Calculated properties

According to scalar-relativistic r²SCAN, a two-atom system of uncharged Ru and W in free space (best candidate found for the electronic ground state) has an energy difference ΔE between the second-lowest and lowest electronic configurations found at a separation of 1.5 Å of 0.42 eV, an energy difference ΔE between the second-lowest and lowest electronic configurations found at a separation of 1.6 Å of 0.26 eV, an energy difference ΔE between the second-lowest and lowest electronic configurations found at a separation of 1.8 Å of 0.04 eV and an energy difference ΔE between the second-lowest and lowest electronic configurations found at a separation of 2 Å of 0.18 eV.

At the PBEsol (partly with r²SCAN force constants) + T-matrix and Boltzmann transport level, a Ge_Ga center in monoclinic Ga2O3 (1 × 10²⁰ defects per cm³ on tetrahedral gallium sites, each of charge +1, excluding scattering by free electrons and holes) (remark: the same calculation in r2SCAN missed its lab check on dopants that give free carriers; the defect's scattering is probably a little low) shows a mean phonon scattering rate at 1.5 THz due solely to defect-induced IFC changes of 0.20 ns⁻¹, a mean phonon scattering rate at 2 THz due solely to defect-induced IFC changes of 1.2 ns⁻¹, a mean phonon scattering rate at 3 THz due solely to defect-induced IFC changes of 5.1 ns⁻¹, a mean phonon scattering rate at 4 THz due solely to defect-induced IFC changes of 16 ns⁻¹ and a mean phonon scattering rate at 6 THz due solely to defect-induced IFC changes of 21 ns⁻¹.

At the optB88-vdW//r²SCAN+rVV10 level, the reaction O-H* + MoO2Cl2 → O-MoO2Cl* + HCl at a full inhibitor layer of ethanol (bound by EtOH + OH* → C2H5O* + H2O; 3.4 per nm²), less one molecule per cell, on model native oxide of W: a-WO3, 4.1 OH nm⁻² (simulation cell cross-section 1.46 nm²) (remark: not checked against measurements; from a constrained structure, not a true saddle; one patch of a glass that a learned potential made) shows an apparent activation energy relative to the separated reactants of -0.11 eV, a ΔE‡ (from the adsorbed state) of 0.66 eV and a shift of the transition-state energy by the inhibitor, inhibited less uninhibited surface, each at its best site of 0.16 eV.

According to RPBE//r²SCAN+rVV10, the ligand transfer Cl* + Hacac → acac* + HCl, which hands acac to a top Cu atom (originally bonded to 3 Cl) on (110) facet of CuCl (1.60 nm^2 surface supercell) (remark: r2SCAN+rVV10 missed its lab check on barriers; a lower path may exist; the product has a lower form; the whole slab distorted, so it may not be the real surface) has an effective barrier including desorption, defined as the largest rise from any state to a later state of 1.63 eV.

According to PBEsol on HSE06 geometries, the model's only O atom bonded to two Si and one Hf in the amorphous SiO2 on the channel's lower face in a stack of Al-doped HfO2/SiO2 gate stack on Si(001) (remark: atoms' shifts narrowly missed their lab check; one small model of the interface; includes this model's interface dipole) has an initial-state O 1s binding-energy shift (relative to the mean line inside the amorphous SiO2 on the channel's upper face) of 1.03 eV.

According to r²SCAN + harmonic transition-state theory, O migration by the interstitial mechanism in Mo in Im-3m (under 1 bar of O2, as if the solution stayed dilute and no compound formed) (remark: this method missed its lab check on diffusivities; in at least one functional the barrier is too small to resolve; rough, as the barrier is comparable to kT) has a common logarithm of the permeability coefficient in atoms per metre per second at 800 °C of 18.5.

According to HSE06, high-temperature LaIr2Si2 (relaxed using the r2SCAN functional) has a ρ₀λ product along a (constant mean free path approximation) of 11.7 ×10⁻¹⁶ Ω m², a resistivity–mean free path product for transport along c, constant-λ approximation of 38.5 ×10⁻¹⁶ Ω m² and a ρλ (constant λ, from direction-averaged σ) of 15.2 ×10⁻¹⁶ Ω m².

According to r²SCAN, a Ga atom (neighbours O at 1.89, 1.92 and 2.02 Å; H at 1.53 Å; nearest metal In at 3.04 Å; 1.53 Å from the defect) at interstitial H (charge -1; as H on metal; nearest metals Ga at 1.5 Å, Ga at 2.8 Å, Zn at 3.0 Å, Ga at 3.1 Å and Zn at 3.7 Å) in InGaZnO4 (amorphous, low density, 5.24 g/cm³) (remark: such values missed their lab check; a learned potential made the glass; usually not the lowest form at this charge; the sign means little, as η is near 1) has a ⁷¹Ga NMR quadrupolar coupling parameter C_Q of -46.4 MHz and an asymmetry parameter η of the electric field gradient tensor of 0.92.

According to r²SCAN + Landauer transport, the Σ11 (441)/(-2-25)[1-10] asymmetric tilt grain boundary in bcc W (remark: this method missed its lab check; may not be converged) has a Sharvin-corrected specific resistance of 1.81 fΩ m², an average reflection probability R for electrons incident from the (441) grain of 59.4 %, an average reflection probability R for electrons incident from the (-2-25) grain of 60.9 % and a Landauer–Büttiker conductance per unit area of 0.3312 ×10¹⁵ S/m².

According to harmonic transition-state theory on optB88-vdW//rev-vdW-DF2, the reaction CH2N* → HCN* + H* on Si-terminated tetragonal WSi2(112) (remark: the same calculation in rev-vdW-DF2 missed its lab check on barriers; the barrier may be too low, as DFT didn't follow the whole path) has a log10 k_fwd (s⁻¹) at 200 °C of 0.3, a log10 k_fwd (s⁻¹) at 300 °C of 2.6 and a log10 k_fwd (s⁻¹) at 400 °C of 4.2.

At the rev-vdW-DF2 level, substitutional Ni at the Al site 4.3 Å below the Al/Rh-terminated RhAl(110) surface shows a z(Ni) − z(top atoms of clean surface) of -4.33 Å, an off-site relaxation distance of nickel of 0.02 Å, a Ni–Rh nearest-neighbour distance of 2.56 Å, a Ni–Al nearest-neighbour distance of 2.94 Å, a QTAIM charge of Ni of 0.05 e and a maximum host-atom displacement of 0.05 Å.

At the RPBE on rescaled r²SCAN geometries level, NiAl in #221 (remark: not checked against measurements) shows a bulk ballistic conductance per unit area along [100] at 300 K of 0.966 ×10¹⁵ S/m².

According to rev-vdW-DF2//r²SCAN+rVV10, the reaction Hf-O-H* + HfCl4 → Hf-O-HfCl3* + HCl (next cycle's ligand exchange; following O-H* + HfCl4 → O-HfCl3* + HCl and then O-HfCl3* + H2O → O-HfCl2(OH)* + HCl and then O-HfCl2(OH)* + H2O → O-HfCl(OH)2* + HCl and then O-HfCl(OH)2* + H2O → O-Hf(OH)3* + HCl; the grafted Hf is bonded to one O and one OH of the surface) on hydroxylated α-cristobalite SiO2(101) with 4.9 single silanols per nm² (periodic surface cell, 1.63 nm²) (remark: r2SCAN+rVV10 missed its lab check on barriers; a lower path may exist) has a transition-state energy relative to the adsorbed state of 1.15 eV, a TS energy vs. separated reactants of -0.53 eV, an energy barrier of the reverse surface reaction, from adsorbed products of 0.11 eV and an energetic span of the reaction path, desorption included (largest rise from any state to a later one) of 1.15 eV.

At the transition-state theory on r²SCAN-D4//PBE0-D3(BJ) level, the gas-phase reaction Si3H8 + HF → SiH(SiH3)2F + H2 (remark: not checked against measurements; the barrier from the reactants' complex may be much higher) shows a base-10 logarithm of the per-molecule reaction rate in s⁻¹ at 200 °C and p(co-reactant) = 100 Pa of -9.7, a base-10 logarithm of the per-molecule reaction rate in s⁻¹ at 300 °C and p(co-reactant) = 100 Pa of -7.5 and a base-10 logarithm of the per-molecule reaction rate in s⁻¹ at 400 °C and p(co-reactant) = 100 Pa of -5.9.

At the rev-vdW-DF2 level, the bond-breaking step C2H4* → CH2CH* + hydrogen adatom on iridium (111) with a preadsorbed CH3C density of 3.9 nm⁻² (cell cross-section 1.03 nm^2) (remark: this method missed its lab check on clean surfaces' barriers) shows a reaction barrier measured from the adsorbed reactant of 0.47 eV, a reverse barrier height, E_b,rev, from products at infinite separation on the surface of 0.61 eV and a TS energy shift, covered minus clean surface, gas-referenced of 0.44 eV.

At the r²SCAN+rVV10 level, a shorted capacitor of monoclinic (P21/c) ZrO2 (001) between Si-ended CoSi2(001) electrodes (8 cation planes thick, clamped to the polar phase's lattice, twofold axis a along the polar phase's long axis, fluorite-type CoSi2 strained to fit the film, abrupt single-domain model) (remark: not checked against measurements) shows a magnitude of E_⊥ in the film of 0.0 MV/cm.

At the r²SCAN+rVV10 level, boron-doped wurtzite GaN (16.7% of cation sites) ((0001) thin film under +3% biaxial strain, one quasirandom Ga40B8N48 supercell) (remark: not checked against measurements) shows a static dielectric constant perpendicular to c at fixed strain of 11.15 and a static relative permittivity ε_r along c at constant strain of 11.09.

At the r²SCAN with HSE06 band edges level, H on N's site in α-Si3N4 in P31c (on the 2a site with 3 Si neighbours at a mean 1.73 Å, in the growth that favours it most, with chemical potentials relative to the elements of -0.71 eV for H and -2.23 eV for N) (remark: an unsure finite-size correction; not checked against measurements) shows a defect formation energy of the -3 charge state for E_F at the valence band edge of 18.46 eV and a defect formation energy of the -4 charge state for E_F at the valence band edge of 24.18 eV.

According to DD-PBE0, a single N-for-O substitution in an amorphous oxide with cation composition In:Ga:Zn = 2:3:1 (O site, d(O–Ga) = 1.94, 2.06 Å and d(O–In) = 2.23, 2.37 Å in the defect-free cell, E_F = E_CBM, chemical potentials from ½N2 and ½O2) (remark: a learned potential made the glass; not checked against measurements, and a related check on crystals missed; one site in one model) has an E^f (q = +1) of 5.46 eV and an E^f (q = -1) of 3.08 eV.

At the rev-vdW-DF2//r²SCAN+rVV10 level, the ligand transfer F* + Sn(acac)2 → acac* + SnF(acac), which hands acac to the added Al atom (originally bonded to 5 F) on α-AlF3(01-12) with one extra AlF3 formula unit (1.92 nm^2 surface supercell) (remark: r2SCAN+rVV10 missed its lab check on barriers; a barrierless path may exist; a lower path may exist) shows a ΔE‡ relative to the adsorbed state of 0.15 eV, an E_TS relative to the separated reactants of -0.36 eV and a transition-state energy relative to the adsorbed products of 1.57 eV.

According to r²SCAN+rVV10, LaScO3 with the perovskite structure (P21/m phase, (001) film, biaxial strain of +3%) (remark: not checked against measurements) has an effective number of nearest neighbors around Sc of 5.9, a maximum displacement of scandium atoms from their ideal sites of 0.00 Å and a maximum displacement of oxygen atoms from their ideal sites of 0.61 Å.

At the HSE06 on r²SCAN+rVV10 geometries level, anatase-phase TiO2 with 1 Ti replaced by Sc and 1 O replaced by Cl in a cell of 8 formula units (most stable of the configurations tested, unstressed, P1 space group) (remark: not checked against measurements; functionals give different space groups) shows a calculated band gap E_g of 3.7 eV.

According to PBEsol, a CuInP2S6-type monolayer of CuInP2S6 in its polar form (the polar form is taken with its dipole pointing up, in an applied vertical field D/ε0, positive upward, atoms held fixed, steps are vacuum above minus below, without the applied field's own drop) (remark: not checked against measurements) has an electrostatic potential step at D/ε_0 = 2 V/nm of 1449.4 mV.

According to r²SCAN+rVV10//rev-vdW-DF2, atomic I adsorbed on Sc/Si-terminated ScSi(010) (axes c < a < b) (remark: the same calculation in rev-vdW-DF2 missed its lab check on binding energies; the program warned about an electronic state) has a free energy of adsorption with harmonic vibrational contributions at 200 °C and 10 Pa of -3.02 eV, a free energy of adsorption with harmonic vibrational contributions at 300 °C and 10 Pa of -2.82 eV and a free energy of adsorption with harmonic vibrational contributions at 400 °C and 10 Pa of -2.62 eV.

According to r²SCAN, sphalerite-structure AlN:(Zn,V) with 25 at.% Zn and 12.5 at.% V relative to all cations (0 GPa, Al30Zn12V6N48 quasirandom supercell, single configuration) (remark: not checked against measurements) has a unit-cell parameter a of 4.435 Å.

At the r²SCAN+rVV10 level, the reaction Hf(NMe2)4 → Hf(NMe2)3* + NMe2* (dissociative adsorption) on bare Al(111) (1.10 nm² cell) (remark: this method missed its lab check on barriers; a higher saddle may lie on the way; a lower path may exist; crowded by its periodic images; the saddle covers only part of the step; the saddle may be that of another motion) shows a transition-state energy relative to the adsorbed state of 0.80 eV, a TS energy vs. separated reactants of -1.03 eV, an activation energy for the back reaction of 0.14 eV and an overall energy barrier (largest rise from any state to a later one) of 0.80 eV.

According to r²SCAN+rVV10, MoOCl4 adsorbed on bare Cu2O(111) (coverage 0.81 per nm², intact) (remark: partly dissociated, with a bond stretched by over 18%; the gap nearly closes, so it's sensitive to the cell and method; distant slab atoms move, so it may depend on the cell's size; the surface is metastable, as it has a lower form; at best metastable, as a reacted form is lower in r2SCAN+rVV10) has a surface deformation energy of 1.47 eV, a deformation energy of the adsorbate of 2.69 eV, an adsorbate-slab interaction energy, excluding deformation energies of -7.89 eV, a non-local dispersion part of the adsorption energy of -0.61 eV, a ΔZPVE upon adsorption of 0.01 eV and a highest harmonic wavenumber of the adsorbate of 828 cm⁻¹.

At the ωB97M-V//ωB97X-D3(BJ) level, the product complex of the gas-phase protolysis Ir(MeCp)(cod) + HI → Ir(cod)I + MeCpH (singlet; MeCpH: 1-methylcyclopentadiene, cod: 1,5-cyclooctadiene) (remark: not checked against measurements) shows an enthalpy minus the summed enthalpies of the isolated reactants, all at 298 K of -53.3 kJ/mol.

At the scalar-relativistic PBE0 level, an isolated pair of neutral Na and Ag atoms (lowest electronic state found, head-on collision, by centre-of-mass energy) (remark: not checked against measurements) shows a turning-point distance for a collision energy of 1 eV of 1.879 Å, a turning-point distance for a collision energy of 3 eV of 1.727 Å, a turning-point distance for a collision energy of 10 eV of 1.487 Å, a turning-point distance for a collision energy of 30 eV of 1.245 Å, a turning-point distance for a collision energy of 100 eV of 0.976 Å and a turning-point distance for a collision energy of 300 eV of 0.727 Å.

At the r²SCAN+rVV10 level, the reaction Hf(OiPr)4 → Hf(OiPr)3* + OiPr* (Hf(OiPr)4 = tetraisopropoxohafnium) on wurtzite CoO(0001) with 5.7 bridging OH per nm² (a model of cobalt's native oxide) (1.40 nm² cell) (remark: the saddle may be that of another motion) shows a Bader charge of the reacting Co atom at the transition state of 1.28 e and a Bader charge of the reacting Hf atom at the transition state of 2.67 e.

According to rev-vdW-DF2, AlHCl adsorbed on IrAl(110) exposing both Al and Ir atoms (remark: a bond is so stretched that an adsorbate may be little more than its pieces) has a net QTAIM charge on the adsorbate of 1.01 e, a work function change upon adsorption at one adsorbate per 1.02 nm² of 0.13 eV and a highest harmonic vibrational frequency of the adsorbate of 1969 cm⁻¹.

At the B3LYP-D4/C-PCM level, the first transition state of Ge-Si bond breaking in the wet etching of SiGe by aqueous HF2⁻ (cluster model Ge(SiH3)(OH)2-SiH3) (3 further explicit waters, etchant at 1 mol/L, associative path; at this point: Ge-F forms) shows a Ge–Si_LG distance (LG: leaving group) of 2.405 Å, an imaginary frequency magnitude of 57 cm⁻¹, a forming Ge–F bond distance of 2.934 Å and an angle of the bond being formed to the leaving-group bond of 76 °.